Compound  Space group  Case  Method  Remark  Result  observed
tetragonal Fe8Ag  I4/mmm, no. 139  spins ferromagnetic  DFT (PBEsol)  -  volume per atom 11.8 Å^3/atom  -
trigonal TiW2CuCo8  P3m1, no. 156  -  DFT (PBEsol)  -  net magnetization 0.25 μ_B/atom  -
orthorhombic Ta5Sb  Cmmm, no. 65  -  AM05  doubtful: it includes the strain energy of another functional's geometry  relative energy vs. the P2/m polymorph 3.48 meV per atom  -
tetragonal La2Pd2Tl  P4/mbm, no. 127  -  DFT (r2SCAN)  -  volume per atom 25.1 Å^3/atom  -
rhombohedral TaNb5N6  R3, no. 146  -  PET-OMat-S (machine-learned potential)  without LO-TO splitting  highest optical phonon frequency at Γ 651 1/cm  -
orthorhombic ZrTi2MoZn2  Cmmm, no. 65  -1.5% uniaxial strain along [001]  HSE12s  -  volume per atom 16.7 Å^3/atom  -
orthorhombic Ba2MgAs2  Cmc2_1, no. 36  -  r²SCAN+D3(BJ)  doubtful: it includes the strain energy of another functional's geometry  ΔEf -1.27 eV per atom  -
BaCdO2  P4/nmm  -  mTASK  -  photon energy at which the absorption coefficient reaches 10 μm⁻¹ 4.103 eV; R(589 nm) 10.06 %; real refractive index (589 nm) 1.929; optical constant k at λ = 589 nm 0.000; real refractive index (193 nm) 2.151; optical constant k at λ = 193 nm 0.433  -
tetragonal FePd4Ni4  I4/mmm, no. 139  +3% biaxial strain in the (110) plane  EAM (force field)  -  strain energy Es 7.017 meV per atom; direction-averaged in-plane stress σip (positive for tension) 2.547 GPa  -
triclinic TeBr  P-1, no. 2  -  rev-vdW-DF2  doubtful: it relaxed to a cell whose proportions differ from the given one's by over 8%  hole effective mass mh* harmonically averaged over directions 1.569 m0  -
rhombohedral Ca2TiBiSe6  R-3, no. 148  -  PET-OMat-S (machine-learned potential)  without LO-TO splitting  highest optical phonon frequency at Γ 207 1/cm  -
Zr2FeSi3  P63/mmc  -  DFT (PBEsol)  -  density 6.237 g/cc; mean nearest-neighbour distance 2.550 Å; length of lattice vector a 5.079 Å; c 7.686 Å; mean distance between the silicon site and the 12 closest atoms 2.692 Å  -
Bi2O2Te  I4/mmm  -  hybrid DFT (HSE06)  -  ΔEf -0.82 eV per atom  -
tetragonal Sr5Bi2OSe  P4/mmm, no. 123  -  SevenNet-0 (machine-learned potential)  -  bulk modulus B 36 GPa  -
NiSi  C2  -  DFT (PBEsol)  -  ΔEf -0.37 eV per atom  NiSi (Pnma): formation enthalpy = -89.9 kJ/mol (298 K)
tetragonal MnPd8  I4/mmm, no. 139  -1.5% biaxial strain in the (110) plane, other dimensions held  hybrid DFT (HSE06)  -  D(E) averaged from about 0.2 eV below to about 0.2 eV above EF 0.420 states/eV per atom; spin polarization near the Fermi level -58.77 %; largest single-site spin moment (m_max) 4.399 μ_B; strain energy Es 7.911 meV per atom; direction-averaged in-plane stress σip (positive for tension) -5.905 GPa  -